Calculated properties

Within PBEsol on r2SCAN+rVV10 geometries, a free-standing (001) slab of monoclinic (P21/c) ZrO₂ with 6 cation layers (NH₃ adsorbed on both faces, 2 per 27 Å² on each) (remark: not checked against measurements) is found to have a surface energy (mean of both faces, relative to the crystal and free NH3 at 0 K) of 0.30 J/m2, an energy relative to the bulk monoclinic (P21/c) phase and free NH3 at 0 K of 84.9 meV per cation and an energy change from the bare film (per NH3 taken up, negative if favorable) of -1.041 eV.
A C atom (in CH3Al; bonded to 3 H and Al) of reacted AlHMe2 (split into CH4Al (on Ni and Si) and CH3 (on Si)) on bare, unpassivated NiSi(010) (space group No. 62, Pnma setting, b shortest) (θ = 0.89 nm⁻²) was studied in r2SCAN ΔSCF on r2SCAN+rVV10 geometries (remark: not checked against measurements; the thin slab distorts; the surface is metastable, as it has a lower form; other products may be lower), where its core-level C 1s binding-energy shift (relative to C bonded to 3 H and Al in gaseous AlHMe2, after adding the adsorbate-free surface's work function) equals -2.04 eV, its initial-state part of the C 1s shift (relative to C bonded to 3 H and Al in gaseous AlHMe2, after adding the adsorbate-free surface's work function) equals 0.21 eV and its final-state (screening) part of the C 1s shift (relative to C bonded to 3 H and Al in gaseous AlHMe2, after adding the adsorbate-free surface's work function) equals -2.25 eV.